Simulation summary

Compound	System	Functional	Remark	Result
third intermediate in the aqueous cleavage of the Si-O bond of Si(NH2)2(OH)-OSiH3 (a cluster model of silicon oxynitride) by H2F3⁻	3 further explicit waters, etchant at 1 mol/L, associative path; at this point: adduct	B3LYP-D4/C-PCM	-	internuclear distance of the scissile Si–O bond to the leaving group 1.721 Å
the intermediate in the aqueous cleavage of the Si-O bond of Si(OSiH3)(OH)F-OSiH3 (a cluster model of SiO2) by water (helped by NH3)	3 further explicit waters, etchant at 1 mol/L, associative path; at this point: adduct	B3LYP-D4/C-PCM	-	internuclear distance of the scissile Si–O bond to the leaving group 1.775 Å
the second intermediate in the aqueous cleavage of the Si-O bond of SiF3-OSiH3 (a cluster model of SiO2) by H3PO4	4 further explicit waters, etchant at 1 mol/L, associative path; at this point: adduct	B3LYP-D4/C-PCM	-	internuclear distance of the scissile Si–O bond to the leaving group 1.740 Å
Si(OH)2F-OSi(OH)3 cluster model of SiO2 at the second transition state of silicon–oxygen bond scission by HF2⁻ in aqueous medium	4 further explicit waters, etchant at 1 mol/L, associative path; at this point: Si-O breaks and H transfer	B3LYP-D4/C-PCM	the vibrations don't confirm a saddle	internuclear distance of the scissile Si–O bond to the leaving group 2.701 Å; imaginary frequency (absolute value) 28 cm⁻¹
first intermediate in the aqueous cleavage of the Si-O bond of Si(OH)3-OPO(OH)2 (a cluster model of phosphosilicate glass) by H2F3⁻	3 further explicit waters, etchant at 1 mol/L, associative path; at this point: adduct	B3LYP-D4/C-PCM	-	internuclear distance of the scissile Si–O bond to the leaving group 1.679 Å; silicon–fluorine distance in the new bond 1.712 Å; bond angle between the newly attached and departing groups 92 degrees
transition state of the gas-phase ligand exchange Rh(acac)(cod) + SiCl4 → Rh(cod)Cl + SiCl3OC(CH3)(CHC(CH3)(O))	singlet path, step 1 of 2; acac: acetylacetonate, cod: 1,5-cyclooctadiene	ωB97X-D3(BJ)	-	d(Si–O) for the bond formed by the reaction 2.25 Å; Si–O Mayer BO (bond made in the reaction) 0.28
second transition state in the aqueous cleavage of the Si-O bond of Si(CH3)2(OH)-OSiH3 (a cluster model of a low-k organosilicate) by HF2⁻ with NH4⁺	3 further explicit waters, etchant at 1 mol/L, its parts already together, associative path; at this point: Si-O breaks and H transfer	B3LYP-D4/C-PCM	-	internuclear distance of the scissile Si–O bond to the leaving group 2.260 Å; imaginary frequency (absolute value) 90 cm⁻¹
third transition state (TS3) in the mechanism by which H3PO4 breaks the Si–O bond of Si(OH)2F-OSi(OH)3 (a cluster representing SiO2) in water	no further explicit waters, etchant at 1 mol/L, associative path; at this point: Si-O breaks	B3LYP-D4/C-PCM	-	internuclear distance of the scissile Si–O bond to the leaving group 2.248 Å; imaginary frequency (absolute value) 102 cm⁻¹
the second transition state in the aqueous cleavage of the Si-O bond of Si(OH)F2-OH by F⁻ with NH4⁺	3 further explicit waters, etchant at 1 mol/L, its parts already together, associative path; at this point: 2 H transfers	B3LYP-D4/C-PCM	-	internuclear distance of the scissile Si–O bond to the leaving group 1.703 Å; imaginary frequency (absolute value) 518 cm⁻¹
the second transition state in the aqueous cleavage of the Si-O bond of Si(OSiH3)3-OH (a cluster model of SiO2) by water (helped by acetic acid)	3 further explicit waters, etchant at 1 mol/L, associative path; at this point: Si-O breaks and 2 H transfers	B3LYP-D4/C-PCM	-	internuclear distance of the scissile Si–O bond to the leaving group 1.848 Å; imaginary frequency (absolute value) 626 cm⁻¹
INT2 structure on the aqueous-phase pathway for Si–O scission of Si(OSiH3)(OH)2-OH (a molecular model of SiO2) by the H2F3⁻ anion	3 further explicit waters, etchant at 1 mol/L, associative path; at this point: adduct	B3LYP-D4/C-PCM	-	internuclear distance of the scissile Si–O bond to the leaving group 1.859 Å; silicon–fluorine distance in the new bond 1.714 Å; bond angle between the newly attached and departing groups 179 degrees